Simulation summary

w-AlN, defect pair of a C-for-N substitution and an O-for-N substitution (CN–ON), +1 charge state, S = 1/2, symmetry close to C1; DD-PBE0 on HSE06 geometries; total aluminum spin population: 0.14 electrons; total carbon spin population: 0.61 electrons; total nitrogen spin population: 0.25 electrons; total oxygen spin population: 0.00 electrons
θ-Al$_2$O$_3$ (space group C2/m, #12), Si-for-Al substitution (SiAl), S = 1/2 center of charge 0 and roughly C1 symmetry, on the Al site coordinated by 4 O at 1.77 Å on average; r²SCAN on HSE06 geometries (remark: this charge is never the stable one); total aluminum spin population: 0.22 electrons; total oxygen spin population: 0.41 electrons; total silicon spin population: 0.37 electrons